Calculated properties

An ultrathin sheet of HfSnSe3S was studied in PBE, where its heat of formation equals -0.83 eV per atom.

wurtzite cadmium selenide was studied in PET-OMat-S (machine-learned potential), where its heat of formation equals -0.62 eV per atom. Experiment gives it a formation enthalpy of -143.8 kJ/mol, or -0.7452 eV/atom (α, 298.15 K, second law evaluation, transpiration vapour pressure).

Within PBE, Ge3SSeTe in Cm is found to have a heat of formation of -0.16 eV per atom.

cubic barium chloride in Fm-3m was studied in r2SCAN, where its heat of formation equals -2.94 eV per atom. Experimentally, BaCl2 (Pnma) has a formation enthalpy of -205.6 kcal/mol, or -2.972 eV/atom (298 K).

ordered W0.75Mo0.25B2 in P3m1 was studied in PET-OMat-S (machine-learned potential), where its heat of formation equals -0.35 eV per atom.

In2AlPAs2 in Pm was studied in PET-MAD-S 1.6 (machine-learned potential), where its heat of formation equals -0.44 eV per atom.

SnSi2 in P3m1 was studied in MACE-MPA-0 (machine-learned potential), where its heat of formation equals 0.14 eV per atom.

In2GaAs2Sb in Imm2 was studied in r2SCAN+D3(BJ) (remark: doubtful: it includes the strain energy of another functional's geometry), where its heat of formation equals -0.32 eV per atom.

B8N4As3P in R3m was studied in PBEsol, where its heat of formation equals -0.03 eV per atom.

Within PBEsol, ScIn3O6 in Pc (remark: doubtful: it includes the strain energy of another functional's geometry) is found to have a heat of formation of -2.09 eV per atom.

In3Al2GaN6 in Cm was studied in PET-OMAD-S (machine-learned potential), where its heat of formation equals -0.51 eV per atom.

Ba3In2O6 in I4/mmm was studied in rSCAN (remark: doubtful: it includes the strain energy of another functional's geometry), where its heat of formation equals -2.45 eV per atom.